Within DFT-r2SCAN, cleavage through a sheet of interstitial B in the (111) plane of Cu in Fm-3m (4.52 B per nm² or 1 per 4 primitive cells of the plane, neutral cell, cut between atomic planes 2.06 Å apart) is found to have an energy per unit area to pull the two half-crystals rigidly apart by 0.25 Å of 0.263 J/m^2, an energy per unit area to pull the two half-crystals rigidly apart by 0.45 Å of 0.689 J/m^2, an energy per unit area to pull the two half-crystals rigidly apart by 0.58 Å of 1.000 J/m^2, an energy per unit area to pull the two half-crystals rigidly apart by 0.65 Å of 1.170 J/m^2, an energy per unit area to pull the two half-crystals rigidly apart by 0.9 Å of 1.741 J/m^2 and an energy per unit area to pull the two half-crystals rigidly apart by 1.4 Å of 2.606 J/m^2.